DFT results

1. NbRuCo, (112̄0) slab, about 8 Å thick, with Cu for the outermost Co: DFT-PBEsol mean distance to the closest neighbouring atom 2.495 Å, out-of-plane distance between the outermost atoms 7.279 Å, dNN between a substituted site and the rest of the film 2.612 Å
2. La₄CoCl₅ (space group #12): OFR2 (remark: doubtful: it includes the strain energy of another functional's geometry) enthalpy of formation -1.82 eV/atom
3. NaBGeO₄ (space group #82), Pb_Na defect, 1 in 8: r2SCAN+rVV10+SOC (remark: doubtful: it includes the strain energy of another functional's geometry) substitution energy 5.49 eV
4. Ca₂Cu₂AsSb (space group #187), neutral Asᵢ defect, 24-atom cell: MS0 density of states N(E) averaged over approximately EF ± 0.4 eV 0.255 states/eV per atom